formula; symmetry; system; functional; remark; surface formation energy [J m-2]
BaCu2O2; I41/amd; (100) surface; r2SCAN+U; -; 0.62
Ti5Sn3O; P63/mcm; (10-12) surface; DFT (r2SCAN); -; 1.38
SbAsS3; Pnma, orthorhombic; (001) face; r2SCAN+rVV10; -; 0.19
Nd3Ga3Al2SnO14; P321; (10-12) surface; DFT (r2SCAN); -; 1.72
Ti2BC; Cmcm, orthorhombic; (111) face; DFT (r2SCAN); -; 2.22
V2AlC MAX phase; P63/mmc; (10-11) surface; DFT (r2SCAN); -; 2.53
Fe2MnGe3; Cmmm, orthorhombic; (001) face; DFT (r2SCAN); -; 1.29
Mg2Ru3O8; C2/m; (010) surface; DFT (r2SCAN); -; 1.43
orthorhombic TiLa2O5; -; (110) face; r2SCAN+U+rVV10; -; 0.96
Cs2PdC2; P-3m1; (11-20) surface; DFT (r2SCAN); -; 0.31
BaAg; Pnma; (102) surface; r2SCAN+rVV10; -; 0.55
Bi14Cd8Ba11; C2/m, monoclinic; (001) face; DFT (r2SCAN); -; 0.46
SnHgAg2Te4; I-42m, tetragonal; (101) face; DFT (r2SCAN); -; 0.24
FeV3; Pm-3n, cubic; (221) face, nonmagnetic calculation; DFT-PBEsol; -; 3.40
ordered Mg0.5Zn0.5O; I-42d, tetragonal; (110) face; DFT (r2SCAN); -; 1.34
FeScGe; P-62m, hexagonal; (11-21) face; DFT (r2SCAN); -; 1.55
Y2CaGe4O12; P4/nbm, tetragonal; (211) face; r2SCAN+rVV10; perhaps lowered by a distortion; 1.43
Ir4YCa2Ge4; I-42m, tetragonal; (001) face; DFT (r2SCAN); -; 1.35
cubic TiBaO3; Pm-3m, cubic; (210) face; DFT (r2SCAN); -; 1.09
MgScO4B; Pnma, orthorhombic; (210) face; DFT (r2SCAN); -; 0.85
Ga2Co3La; P6/mmm, hexagonal; (10-10) face; DFT (r2SCAN); -; 1.47
Y3InC; Pm-3m; (210) surface; DFT (r2SCAN); -; 1.56
Cs2TeO4; Pnma; (011) surface; r2SCAN+rVV10; -; 0.35
Sr2NbO4; I4/mmm; (001) surface; DFT-PBEsol; -; 0.83
SrCeO3; Pnma; (101) surface; DFT-PBEsol; -; 0.89
MgPdAu4; C2/m; (001) surface; DFT (r2SCAN); -; 0.99
LiCa3Ni; P21/m; (10-1) surface, no spin; DFT (r2SCAN); -; 0.47
In2TiMg; P4/mmm, tetragonal; (111) face; DFT-PBEsol; -; 0.96
AlZn2LiSe4; I-42m, tetragonal; (102) face; DFT (r2SCAN); -; 0.50
CdOHCl; P63mc, hexagonal; (10-11) face; r2SCAN+rVV10; -; 0.58
HfTa3C4; Cmmm; (010) surface; DFT-PBEsol; -; 1.86
Ca2LaAgF8; P4/mmm; (221) surface; DFT (r2SCAN); -; 0.56